DFT results

IrIn6Bi2 in No. 38 was studied in r2SCAN+rVV10, where its compression modulus equals 64 GPa.
CaAlSn in No. 62 was studied in DFT-r2SCAN, where its average Bader volume per Ca atom equals 15.2 Å^3, its average Bader volume per Al atom equals 20.4 Å^3 and its average Bader volume per Sn atom equals 39.5 Å^3.
Fr2FeCl6 in No. 225 was studied in r2SCAN+U+rVV10, where its net magnetic moment μ equals 0.44 μ_B/atom.
Within r2SCAN+rVV10, K5HBr4 in I4/mmm is found to have a calculated bandgap energy of 3.74 eV.
Within r2SCAN+SOC, Fe3Co4 in No. 166 is found to have a magnetocrystalline anisotropy constant of -0.52 MJ/m³, a MAE of -0.036 meV per magnetic atom and a net spin magnetization of 2.35 T.
Within DFT-r2SCAN, NaCa2LaO4 in No. 10 is found to have a ΔHf of -3.00 eV per atom.
C14H9IN2 in No. 2 was studied in r2SCAN+rVV10, where its second-order elastic constant C45 equals -2.0 GPa, its second-order elastic constant C46 equals -2.8 GPa and its second-order elastic constant C56 equals 1.4 GPa.
Within DFT-r2SCAN, CaCu4Sn2 in No. 140 is found to have a λ at the reflectance dip of 700 nm and a reflectance at the dip of 48 %.
MnNbS4 in No. 12 was studied in r2SCAN+rVV10, where its average interband contribution to Im(ε) in the 800–2500 nm range equals 9.8.
Within DFT-r2SCAN, CaAu5In2 in No. 71 is found to have a hyperbolic bandwidth of 0.00 eV and an average interband contribution to Im(ε) in the 800–2500 nm range of 51.
Within r2SCAN+rVV10 shifted to the HSE06 gap, SrH4P2O6 in No. 2 is found to have a refractive index extrapolated to infinite wavelength of 1.59, an optical dielectric constant of 2.53, a real refractive index (589 nm) of 1.60, a Δn(λ → ∞) of 0.052, a birefringence value (Δn) at λ = 589 nm of 0.054 and a reciprocal dispersive power of 74.
Within DFT-r2SCAN, Fe14NiIr in No. 65 is found to have a net magnetic moment μ of 2.48 μ_B/atom.